Simulation summary

Calculations on Bi4CaFe2Sr (space group P4mm) with GGA-PBE (remark: not the ground state) yield a mass per unit volume of 8.088 g/cm^3, an average nearest-neighbor distance ⟨d_NN⟩ of 3.022 Å and a unit-cell edge length a of 4.506 Å.
Calculations on Co2InZr2 (space group P4/mbm) with SevenNet-l3i5 (machine-learned potential) yield a cell volume per atom of 17.3 A^3/atom.